{"formula": "Fr6Se2IBr", "sg": "P-6m2, no. 187", "xc": "HSE12", "calculated band-gap energy [eV]": 2.4}
{"formula": "W4Rh", "sg": "I4/m, no. 87", "xc": "SevenNet-l3i5 (machine-learned potential)", "single-crystal elastic constant C44 [GPa]": 119.3, "Poisson's ratio from the Hill-averaged bulk and shear moduli": 0.370, "v_L (polycrystal) [km s⁻¹]": 4.686, "S-wave velocity of the polycrystalline material [km s⁻¹]": 2.128, "Debye temperature (elastic) [K]": 283.3}